Simulation summary

[r2SCAN+U] Cr₂ZrSbO₈ (Cmmm, #65): mean Cr Bader volume = 7.5 Å3, mean Zr Bader volume = 9.8 Å3, mean Sb Bader volume = 8.8 Å3, mean O Bader volume = 12.3 Å3
[DFT-r2SCAN] AlAm3O5 (I4/mcm): mean Al Bader volume = 3.4 Å3, mean Am Bader volume = 18.5 Å3, mean O Bader volume = 13.2 Å3
[r2SCAN+rVV10] C₂₀H₁₀CoN₁₂ (P-1, #2): mean Co Bader volume = 8.9 Å3, mean C Bader volume = 10.5 Å3, mean N Bader volume = 16.4 Å3, mean H Bader volume = 5.7 Å3
[r2SCAN+rVV10] C₂H₂KN₉ (P2₁/c, #14): mean K Bader volume = 19.4 Å3, mean C Bader volume = 5.1 Å3, mean N Bader volume = 14.0 Å3, mean H Bader volume = 2.7 Å3
[DFT-r2SCAN] CrCoGe (P63/mmc): mean Cr Bader volume = 10.4 Å3, mean Co Bader volume = 12.3 Å3, mean Ge Bader volume = 14.7 Å3
[r2SCAN+U] MnSnSbO₆ (C2/c, #15): mean Mn Bader volume = 8.6 Å3, mean Sn Bader volume = 9.9 Å3, mean Sb Bader volume = 8.9 Å3, mean O Bader volume = 12.6 Å3
[DFT-r2SCAN] LaNi₄Pt intermetallic (Cmmm, #65): mean La Bader volume = 19.1 Å3, mean Ni Bader volume = 12.4 Å3, mean Pt Bader volume = 20.5 Å3
[DFT-r2SCAN] C14 zirconium dialuminide (P6₃/mmc, #194): mean Zr Bader volume = 17.4 Å3, mean Al Bader volume = 17.7 Å3
[DFT-r2SCAN] Rh2PdAl3 (P4/mmm): mean Rh Bader volume = 21.9 Å3, mean Pd Bader volume = 21.0 Å3, mean Al Bader volume = 5.5 Å3
[DFT-r2SCAN] Hf₄BN₃ (Pm-3m, #221): mean Hf Bader volume = 11.4 Å3, mean B Bader volume = 14.0 Å3, mean N Bader volume = 12.4 Å3
[r2SCAN+U] CaMo₂O₄ (calcium molybdenum oxide) (Pnma, #62): mean Ca Bader volume = 11.1 Å3, mean Mo Bader volume = 12.3 Å3, mean O Bader volume = 11.9 Å3
[DFT-r2SCAN] Ba₂SrAg₂ intermetallic (P4/mbm, #127): mean Ba Bader volume = 34.8 Å3, mean Sr Bader volume = 37.1 Å3, mean Ag Bader volume = 43.0 Å3
[r2SCAN+rVV10] NaTe₃ (sodium telluride) (P-3c1, #165): mean Na Bader volume = 9.9 Å3, mean Te Bader volume = 39.4 Å3
[DFT-r2SCAN] Sc₂NiAg intermetallic (P4/mmm, #123): mean Sc Bader volume = 11.5 Å3, mean Ni Bader volume = 22.0 Å3, mean Ag Bader volume = 25.8 Å3
[DFT-r2SCAN] Cu₂GaS₃ (copper gallium sulfide) (Cc, #9): mean Cu Bader volume = 13.2 Å3, mean Ga Bader volume = 12.5 Å3, mean S Bader volume = 23.4 Å3
[DFT-r2SCAN] ZrNbNi6 (P-6m2): mean Zr Bader volume = 11.9 Å3, mean Nb Bader volume = 12.7 Å3, mean Ni Bader volume = 12.4 Å3
[DFT-r2SCAN] CaHf₂Pd₉ intermetallic (P4/mmm, #123): mean Ca Bader volume = 11.4 Å3, mean Hf Bader volume = 12.4 Å3, mean Pd Bader volume = 17.6 Å3
[r2SCAN+rVV10] C₁₃H₁₈N₄O₂S (P-1, #2): mean C Bader volume = 9.3 Å3, mean H Bader volume = 5.8 Å3, mean O Bader volume = 15.7 Å3, mean N Bader volume = 15.7 Å3, mean S Bader volume = 32.0 Å3
[r2SCAN+rVV10] CoPd2Te6 (C2/m): mean Co Bader volume = 12.4 Å3, mean Pd Bader volume = 18.1 Å3, mean Te Bader volume = 27.7 Å3
[r2SCAN+U] Rb₂Ni₃PdF₁₂ (rubidium nickel palladium fluoride) (R-3m, #166): mean Rb Bader volume = 29.3 Å3, mean Ni Bader volume = 8.6 Å3, mean Pd Bader volume = 10.6 Å3, mean F Bader volume = 14.5 Å3
[DFT-r2SCAN] La₆Fe₂Au intermetallic (Immm, #71): mean La Bader volume = 29.3 Å3, mean Fe Bader volume = 24.0 Å3, mean Au Bader volume = 39.3 Å3
[r2SCAN+rVV10] C₁₈H₂₈F₆O₆Zn (P-1, #2): mean Zn Bader volume = 8.6 Å3, mean H Bader volume = 6.4 Å3, mean C Bader volume = 8.1 Å3, mean O Bader volume = 15.1 Å3, mean F Bader volume = 15.3 Å3
[r2SCAN+rVV10] C₂₄H₁₂B₂N₄S₄ (P-1, #2): mean C Bader volume = 10.4 Å3, mean H Bader volume = 6.4 Å3, mean B Bader volume = 7.2 Å3, mean N Bader volume = 21.6 Å3, mean S Bader volume = 29.2 Å3
[r2SCAN+rVV10] Cs2SbCl6 (I41/amd): mean Cs Bader volume = 35.9 Å3, mean Sb Bader volume = 15.1 Å3, mean Cl Bader volume = 31.2 Å3
[r2SCAN+U+rVV10] KV₂Br₆ (potassium vanadium bromide) (C2/m, #12): mean K Bader volume = 22.0 Å3, mean V Bader volume = 11.1 Å3, mean Br Bader volume = 37.5 Å3
[DFT-r2SCAN] La2RhB10 (Pbam): mean La Bader volume = 18.9 Å3, mean Rh Bader volume = 15.9 Å3, mean B Bader volume = 8.7 Å3
[DFT-r2SCAN] Sc2PdZn5 (Cmcm): mean Sc Bader volume = 11.6 Å3, mean Pd Bader volume = 24.5 Å3, mean Zn Bader volume = 17.2 Å3
[r2SCAN+U] KUPuBr6 (P-31c): mean K Bader volume = 23.4 Å3, mean U Bader volume = 23.3 Å3, mean Pu Bader volume = 25.1 Å3, mean Br Bader volume = 45.1 Å3
[r2SCAN+rVV10] CsLiZnCl₄ (cesium lithium zinc chloride) (P2₁/m, #11): mean Cs Bader volume = 37.3 Å3, mean Li Bader volume = 3.8 Å3, mean Zn Bader volume = 12.2 Å3, mean Cl Bader volume = 32.6 Å3
[DFT-r2SCAN] Sc₂Zn₂In intermetallic (Cmmm, #65): mean Sc Bader volume = 12.7 Å3, mean Zn Bader volume = 20.3 Å3, mean In Bader volume = 30.2 Å3
[DFT-r2SCAN] Ra₄ScWReO₁₂ (R3m, #160): mean Ra Bader volume = 24.4 Å3, mean Sc Bader volume = 8.6 Å3, mean W Bader volume = 8.8 Å3, mean Re Bader volume = 8.6 Å3, mean O Bader volume = 13.2 Å3
[DFT-r2SCAN] Sc₅CoZn₄ intermetallic (P4/mmm, #123): mean Sc Bader volume = 12.0 Å3, mean Co Bader volume = 22.6 Å3, mean Zn Bader volume = 24.2 Å3